Compound & Symmetry & Method & Remark & Result \\
\hline
Pd2Cu3 & C2/m & r²SCAN & - & absorption of a small sphere in water (400 to 700 nm) 20 μm²/μm³; absorption of a small sphere in water (700 to 1350 nm) 4.5 μm²/μm³ \\
strontium manganese scandium oxide (Sr₃Mn₂ScO₉) & P3̄m1 & HSE & - & calculated band gap 0.00 eV \\
holmium manganese germanide (HoMn₆Ge₆) & P6/mmm & r²SCAN & 4f moments left out & log moment slope with log volume 1.02; hydrostatic bulk modulus 134 GPa \\
C₂₀H₁₄CdO₁₀ & P1̄ & r2SCAN+rVV10 shifted to the HSE06 gap & - & refractive index at 589 nm (at 8° from b) 1.56; refractive index at 589 nm (at 30° from a) 1.92; refractive index at 589 nm (at 25° from c) 2.30 \\
Mg₈Ga₂Al intermetallic & Immm & r²SCAN & - & shear modulus 17.4 GPa; Young's modulus 46.6 GPa; Poisson ratio 0.34; density 2.65 g/cm³; hydrostatic bulk modulus 47.1 GPa; universal anisotropy index 3.8 \\
rubidium scandium neptunium sulfide (Rb₄ScNp₃S₈) & R3̄m & r2SCAN+rVV10 & - & nearest neighbours (Sc–S) 2.67 Å; nearest neighbours (Np–S) 2.80 Å; nearest neighbours (Rb–S) 3.29 Å \\
europium manganese rhodium germanide (EuMnRhGe₂) & I4̄m2 & r²SCAN & - & states at the Fermi level per eV per atom of its element (Eu 5d) 0.41; states at the Fermi level per eV per atom of its element (Eu 4f) 1.55; states at the Fermi level per eV per atom of its element (Mn 3d) 0.48; states at the Fermi level per eV per atom of its element (Rh 4d) 0.51; states at the Fermi level per eV per atom of its element (Ge 4s) 0.024; states at the Fermi level per eV per atom of its element (Ge 4p) 0.29 \\
magnesium nickel cobalt oxide (MgNi₄CoO₈) & P1̄ & r2SCAN+U & - & other spins edge below the valence band top 0.12 eV; other spins edge above the conduction band bottom 0.17 eV \\
silver iron chloride (AgFe₂Cl₆) & C2 & HSE & - & sizes of the largest moments within atomic spheres (Fe) 3.90 μB; sizes of the largest moments within atomic spheres (Cl) 0.17 μB \\
CuMnIn4Se8 & R3m & r2SCAN+rVV10 & - & log moment slope with log volume 0.50; hydrostatic bulk modulus 65.9 GPa \\
ScZnInSn intermetallic & Pmmm & r²SCAN & - & nearest neighbours (Sc–Sn) 3.03 Å; nearest neighbours (Zn–In) 3.03 Å \\
YMgNi2In4 & Amm2 & r²SCAN & - & absorption of a small sphere in water (400 to 700 nm) 14 μm²/μm³; absorption of a small sphere in water (700 to 1350 nm) 6.0 μm²/μm³ \\
CaMn₃(P₂O₇)₂ & P2₁/c & r2SCAN+U & - & electrons per atom (filled shells, Mn 3d) 5.2; band centre from the valence band top (filled shells, Mn 3d) -2.03 eV; electrons per atom (filled shells, P 3p) 1.1; band centre from the valence band top (filled shells, P 3p) -6.49 eV; electrons per atom (filled shells, O 2p) 5.1; band centre from the valence band top (filled shells, O 2p) -4.16 eV \\
CaZr₄Rh₅ intermetallic & P4/mmm & r²SCAN & - & absorption of a small sphere in water (400 to 700 nm) 17 μm²/μm³; absorption of a small sphere in water (700 to 1350 nm) 6.8 μm²/μm³ \\
potassium plutonium fluoride (K₃PuF₆) & P2₁/c & r²SCAN & - & site moments (Pu) 4.37 μB \\
CuGeO₃ & P2₁/c & HSE & - & sizes of the largest moments within atomic spheres (Cu) 0.75 μB \\
YAgInSn & Pmmm & r²SCAN & - & shear modulus 37.5 GPa; Young's modulus 95.5 GPa; Poisson ratio 0.27; density 7.70 g/cm³; hydrostatic bulk modulus 69.6 GPa; universal anisotropy index 0.20 \\
SbTeSe₄ & P2/m & r2SCAN+rVV10 & - & electrons per atom (filled shells, Sb 5s) 1.8; band centre from the Fermi level (filled shells, Sb 5s) -9.14 eV; electrons per atom (filled shells, Sb 5p) 2.5; electrons per atom (filled shells, Te 5s) 2.0; band centre from the Fermi level (filled shells, Te 5s) -11.76 eV; electrons per atom (filled shells, Te 5p) 3.2 \\
SrCa6Mg6 & Immm & r²SCAN & - & nearest neighbours (Mg–Mg) 3.28 Å; nearest neighbours (Ca–Mg) 3.42 Å; nearest neighbours (Sr–Ca) 3.91 Å \\
lanthanum nickel germanide (La₃Ni₂Ge₃) & Cmcm & r²SCAN & - & colour CIELAB (L*) 73; colour CIELAB (a*) -1; colour CIELAB (b*) 1; colour CIELAB (C*) 1 \\
yttrium zinc arsenide (YZn₃As₃) & P6₃/mmc & r²SCAN & - & mean Bader charge (Y) 1.83 e; mean Bader charge (Zn) 0.60 e; mean Bader charge (As) -1.21 e \\
LaYPdPt intermetallic & Amm2 & r²SCAN & metallic, and in good metals electrons carry most of the heat & electronic thermal conductivity by Wiedemann Franz at 300 K 35 W/(m K); bulk over shear modulus 3.22; longitudinal sound speed 3.68 km/s; transverse sound speed 1.72 km/s; mean sound speed 1.94 km/s; Debye temperature 201 K; minimum lattice thermal conductivity 0.48 W/(m K) \\
TlMnPuS3 & P21/m & r2SCAN+rVV10 & - & nearest neighbours (Mn–S) 2.36 Å; nearest neighbours (Pu–S) 2.75 Å; nearest neighbours (Tl–S) 3.13 Å \\
Y₂Cu₇In₃ intermetallic & P2/m & r²SCAN & - & states at the Fermi level 0.43 per eV per atom \\
rubidium potassium titanium oxide (RbKTiO₃) & P2₁/m & r²SCAN & - & calculated band gap 4.06 eV \\
potassium gallium arsenide (K₆GaAs₃) & P2₁/m & r2SCAN+rVV10 & - & calculated least direct gap 0.82 eV \\
RbGaMo2O8 & P-3m1 & r²SCAN & - & nearest neighbours (Mo–O) 1.72 Å; nearest neighbours (Ga–O) 1.95 Å; nearest neighbours (Rb–O) 3.02 Å \\
LaB₂O₄F & Pbca & r²SCAN & - & mean electron effective mass 46.00 m_e \\
scandium cobalt copper silicide (ScCoCuSi₂) & I4̄m2 & r²SCAN & - & states at the Fermi level per eV per atom of its element (Sc 3d) 0.50; states at the Fermi level per eV per atom of its element (Co 3d) 0.45; states at the Fermi level per eV per atom of its element (Cu 3d) 0.071; states at the Fermi level per eV per atom of its element (Si 3p) 0.17 \\
C6H12N2O4Pd & P-1 & r2SCAN+rVV10 & - & formation energy -0.48 eV/atom \\
KPr(SeO₄)₂ & P2₁/c & r2SCAN shifted to the HSE06 gap & - & refractive index at long wavelengths 1.73; electronic permittivity 2.98; refractive index at 589 nm 1.75; birefringence at long wavelengths 0.055; birefringence at 589 nm 0.057; Abbe number 53 \\
La₂Pd₄InAl₃ intermetallic & P4̄m2 & r²SCAN & - & electrons per atom (filled shells, La 5d) 2.0; band centre from the Fermi level (filled shells, La 5d) -2.34 eV; electrons per atom (filled shells, La 4f) 0.1; band centre from the Fermi level (filled shells, La 4f) -1.90 eV; electrons per atom (filled shells, Pd 4d) 9.3; band centre from the Fermi level (filled shells, Pd 4d) -3.53 eV \\